Computed values

Compound & System & Theory & Remark & E$_{TS}$ relative to the gas-phase reactant [eV] \\
\hline
N$_2$H$_4$* dissociation to 2 NH$_2$* on Mo(110) pre-covered with 10.7 O atoms/nm² & 1.12 nm² cell & RPBE//rev-vdW-DF2 & the layer has a lower arrangement that the search missed; any barrier to entering the layer is left out & -0.05 \\
NH$_3$(ad) → NH$_2$(ad) + H(ad) on Cp/Ru(0001) (Cp precoverage 1.9 × 10¹⁴ cm⁻²) & 1.59 nm² cell & r2SCAN+rVV10//rev-vdW-DF2 & the same calculation in rev-vdW-DF2 missed its lab check on clean surfaces' barriers; any barrier to entering the layer is left out & 0.21 \\